Simulation summary

According to DFT-PBEsol, Si2SnGe [P4/mmm, no. 123] has a bulk modulus of 81 GPa. At the PET-MAD-S 1.6 (machine-learned potential) level, HfZr2N4 (hafnium zirconium nitride) [Imma, no. 74] shows a bulk modulus of 221 GPa. At the PET-OMat-S (machine-learned potential) level, Be2Ge2AsP3 [Pm, no. 6] shows a bulk modulus of 74 GPa. According to DFT-r2SCAN, AlInN2 (aluminum indium nitride) [P-4m2, no. 115] has a bulk modulus of 173 GPa. When Si (Fd-3m) is measured, the bulk modulus is 97.83 GPa (diamond, single crystal, from stiffness constants). According to Tersoff (force field), diamond cubic Si [Fd-3m, no. 227] has a bulk modulus of 98 GPa. At the PET-OMat-S (machine-learned potential) level, In2SbAs [P-4m2, no. 115] shows a bulk modulus of 44 GPa. At the DFT-PBE level, Li2MgBi intermetallic [P4/mmm, no. 123] shows a bulk modulus of 31 GPa. At the PET-OMAD-S+D3(BJ) (machine-learned potential) level, BiSbSeTe2 [R3m] shows a bulk modulus of 46 GPa.